First-principles data

Compound & Space group & Case & Method & Remark & Result & experiment \\
\hline
Ga2AlP3 & I-4m2 & - & PBEsol & - & calculated direct gap E_g,dir 1.671 eV & - \\
orthorhombic MoAg & Cmmm & uniaxial [001] strain of +1% & PBE & - & average DOS within approximately ±0.2 eV of the Fermi level 0.732 states/eV per atom; strain energy 0.687 meV per atom; uniaxial stress σ (positive in tension) 1.249 GPa & - \\
orthorhombic CsAlSiO4 & Pnc2 & - & r2SCAN & doubtful: it includes the strain energy of another functional's geometry & total energy with respect to the Pna21-ordered phase 96.25 meV per atom & - \\
21R-silicon carbide & - & - & RPBE & - & calculated direct gap E_g,dir 2.984 eV & SiC (cubic, F-43m): smallest direct gap 6.0 eV (300 K) \\
monoclinic YSc2In3N6 & Cm & under biaxial strain of -2.4% in the (001) plane & PBE & doubtful & average electron effective mass 0.22 m0 & - \\
hexagonal PtNiSi & P63/mmc & - & PBE & doubtful: it includes the strain energy of another functional's geometry & formation energy per atom -0.45 eV atom⁻¹ & - \\
trigonal InAl2Sb3 & P3m1 & uniaxial [1-100] strain of +0.5% & PBE0 & - & calculated band gap E_g 1.72 eV & - \\
monoclinic cadmium sulfite & P21/m & - & PBEsol & - & formation energy per atom -1.23 eV atom⁻¹ & - \\
Ga6InSb7 & R3m & - & PBE & - & formation energy per atom -0.15 eV atom⁻¹ & - \\
β-quartz germanium dioxide & - & - & HSE03 & - & calculated band gap E_g 5.00 eV & GeO2 (rutile, P42/mnm): band gap 4.68 eV \\
tetragonal ordered W0.5Mo0.5O3 & P4/nmm & under biaxial strain of +1% in the (110) plane & HSE06@PBE & - & calculated band gap E_g 1.39 eV & - \\
rhombohedral ordered Mg0.5Zn0.5O & R3m & under biaxial strain of +1.6% in the (0001) plane & PBE & - & out-of-plane strain normal to (0001) -1.075 % & - \\
orthorhombic Cs2Pb2Br3I3 & Pmmm & - & PBEsol & - & average electron effective mass 0.15 m0 & - \\
tetragonal ordered Sn0.5Ge0.5Te & P4/mmm & under biaxial strain of -1% in the (100) plane & PBEsol & - & strain energy 1.571 meV per atom; direction-averaged in-plane stress σ_ip (positive for tension) -0.930 GPa & - \\
Pd2Ni2GeSi3 & Pm & - & PBE & - & shortest center-to-vertex distance in the Ge coordination polyhedron 2.421 Å; first-shell Ge bond distance (max.) 2.690 Å & - \\
rhombohedral Pb3SiS8 & R-3m & under biaxial strain of +1.6% in the (0001) plane & PBEsol & doubtful: it includes the strain energy of another functional's geometry & strain energy -1.949 meV per atom & - \\
tetragonal Sr2RuTaO6 & P4/mmm & - & AM05 & - & calculated band gap E_g 0.00 eV & - \\
tetragonal TiWRu2 & P4/mmm & under biaxial strain of +3% in the (001) plane & PW91 & - & average DOS within approximately ±0.2 eV of the Fermi level 0.859 states/eV per atom; mean magnitude of the group velocity on the Fermi surface 3.457 10⁵ m/s & - \\
rhombohedral MoRh & R-3m & +2% biaxial strain parallel to (0001), zero out-of-plane strain & PBEsol & without LO-TO splitting & highest Γ-point phonon frequency 161 cm-1 & - \\
tetragonal In2GaAs3 & I-4m2 & - & PBE & - & mean atomic volume 27.6 Å^3/atom & - \\
monoclinic Zn2VSeO7 & P21 & - & PBE+U & - & lattice parameter a 5.329 Å; cell parameter along the b axis 8.936 Å; cell length c 6.649 Å; conventional unit cell angle β 100.3 deg & - \\
L11 NiCu & - & +2% biaxial strain parallel to (0001), zero out-of-plane strain & PBEsol & doubtful & magnetic moment per atom 0.06 μ_B/atom & - \\
tetragonal LaBiV2O8 & I-4m2 & - & PBEsol & - & harmonic average of the effective mass of holes over crystal directions 1.545 m0 & - \\
triclinic CaZrC4 & P-1 & - & r2SCAN & - & density of states at the Fermi level 0.224 states/eV per atom & - \\